Computed values

| Compound | Symmetry | Method | Formation energy [eV per atom] |
|---|---|---|---|
| SrAl2SnO6 (strontium aluminum tin oxide) | P4/mmm, No. 123 | r²SCAN | -2.49 |